RaBaSiSeS₃ (#62) by r²SCAN => high-frequency dielectric constant ε∞ (r2SCAN) 4.62
K₂BeICl₃ (#4) by r²SCAN => high-frequency dielectric constant ε∞ (r2SCAN) 2.51
cubic elpasolite Rb₂NaLuF₆ by r²SCAN => high-frequency dielectric constant ε∞ (r2SCAN) 2.07
K₂Zn₆O₇ (#136) by r²SCAN => high-frequency dielectric constant ε∞ (r2SCAN) 3.90
xenotime-type lutetium arsenate by r²SCAN => high-frequency dielectric constant ε∞ (r2SCAN) 3.43
KLiF₂ (#33) by r²SCAN => high-frequency dielectric constant ε∞ (r2SCAN) 1.93
KLiGeF₆ (#146) by r²SCAN => high-frequency dielectric constant ε∞ (r2SCAN) 1.82
Li2ZrF6 (P-31m) by r²SCAN => high-frequency dielectric constant ε∞ (r2SCAN) 2.27